First-principles data

near-interface O vacancy complexed with 2 H atoms for HfO2/SiO2 on Si0.75Ge0.25(001) strained to Si, 1.3 Å into the amorphous SiO2 from interface 1, the upper (001) face of Si0.75Ge0.25 against SiO2 | HSE06 (remark: one site in one model; not checked against measurements) | total binding energy with respect to 2 isolated H atoms (positive = stable), with the charge state held at +2: 4.80 eV | total binding energy with respect to 2 isolated H atoms (positive = stable), with the charge state held at 0: 5.94 eV | energy to remove 2 H atoms to the free-atom limit, Fermi level at the top of the Si0.75Ge0.25 valence band: 5.94 eV | binding energy vs. 2 free H atoms (bound if > 0), Fermi energy at the centre of the Si0.75Ge0.25 gap: 5.94 eV | binding energy w.r.t. 2 gas-phase H atoms (positive when bound), Fermi level at the conduction band edge of Si0.75Ge0.25: 5.94 eV
V_O–2H complex near the a-SiO2/monolayer MoS2 interface, 1.8 Å into the amorphous SiO2 from interface 1 | HSE06+D3(BJ) (remark: one site in one model; includes a wider rearrangement of the stack; not checked against measurements) | binding energy (positive if bound) relative to 2 free H atoms (Fermi level at the VBM of monolayer MoS2): 5.27 eV
O vacancy with 2 added H near the a-SiO2/a-InGaZnO4 interface (model 2), 1.3 Å into the amorphous InGaZnO4 from interface 2 | HISS (remark: one site in one model; its depth differs with its charge; not checked against measurements) | E_b relative to 2 free H atoms (positive if bound), E_F at the CBM of a-InGaZnO4: 5.27 eV
V_O + 2 H near the a-HfO2/a-SiO2 interface, 5.5 Å into the amorphous SiO2 from interface 1 | HISS (remark: one site in one model; the passivant doesn't stay bonded at the defect; its depth differs with its charge; not checked against measurements) | total binding energy with respect to 2 isolated H atoms (positive = stable), with the charge state held at +2: 7.15 eV | binding energy of 2 H relative to free atoms (positive = bound), with the Fermi level at the valence band maximum of amorphous HfO2: 9.54 eV | total energy gain from adding 2 free H atoms, with the Fermi level in the middle of the gap of amorphous HfO2: 4.66 eV
near-interface O vacancy complexed with 2 H atoms at o-Hf0.5Zr0.5O2(100)/a-SiO2, 5.9 Å into the orthorhombic Hf0.5Zr0.5O2 from interface 1 | HISS (remark: one site in one model; the passivant doesn't stay bonded at the defect; not checked against measurements) | binding energy (positive if bound) relative to 2 free H atoms (Fermi level at the VBM of orthorhombic Hf0.5Zr0.5O2): 11.03 eV
(V_As + 2H) defect near the Al2O3/In0.5Ga0.5As(001) interface with cation termination of the In0.5Ga0.5As, 2.0 Å into the In0.5Ga0.5As from interface 1, the upper cation-terminated (001) face of In0.5Ga0.5As against Al2O3 | r2SCAN (remark: one site in one model; includes a wider rearrangement of the stack; not checked against measurements) | total binding energy with respect to 2 isolated H atoms (positive = stable), with the charge state held at +1: 4.60 eV | total binding energy with respect to 2 isolated H atoms (positive = stable), with the charge state held at 0: 4.51 eV | total binding energy with respect to 2 isolated H atoms (positive = stable), with the charge state held at -1: 4.60 eV | energy to remove 2 H atoms to the free-atom limit, Fermi level at the top of the In0.5Ga0.5As valence band: 4.60 eV | binding energy vs. 2 free H atoms (bound if > 0), Fermi energy at the centre of the In0.5Ga0.5As gap: 4.60 eV | binding energy w.r.t. 2 gas-phase H atoms (positive when bound), Fermi level at the conduction band edge of In0.5Ga0.5As: 4.60 eV
V_O + 2 H near the a-HfO2/a-Al2O3 interface, 0.1 Å into the amorphous Al2O3 from interface 1 | HSE06 (remark: one site in one model; not checked against measurements) | total binding energy with respect to 2 isolated H atoms (positive = stable), with the charge state held at 0: 5.92 eV | E_b relative to 2 free H atoms (positive if bound), E_F at the CBM of a-HfO2: 5.23 eV